wurtzite AlN doped with 8.33% Y on the cation sites, (0001) thin film under +2% biaxial strain, one quasirandom Al44Y4N48 supercell, monodomain state by r2SCAN+rVV10 (remark: this method missed its lab check) → effective d33 of a film clamped by its substrate, along the film normal 7.42 pm/V
wurtzite GaN doped with 16.7% Lu on the cation sites, (0001) thin film under -3% biaxial strain, one quasirandom Ga40Lu8N48 supercell, monodomain state by r2SCAN+rVV10 (remark: this method missed its lab check) → effective d33 of a film clamped by its substrate, along the film normal 1.66 pm/V
wz-AlN with O impurities on 6.25% of anion lattice sites, compensated by vacancies on 2.08% of cation lattice sites, (0001) film at -1% biaxial strain, Al47N45O3 cell, single domain by r2SCAN (remark: the same calculation in r2SCAN+rVV10 missed its lab check) → effective d33 of a film clamped by its substrate, along the film normal 3.21 pm/V
polar o-HfO2 with 3.12% of the cations replaced by Mg and 1.56% of the O sites left vacant as compensation, Hf31MgO63 SQS (one configuration), (001) film, in-plane strain +3% biaxial, single domain, long axis labelled 1, polarization axis labelled 3 with its sense taken from the fluorite parent by PBEsol (remark: not checked against measurements) → effective d33 of a film clamped by its substrate, along the film normal -7.87 pm/V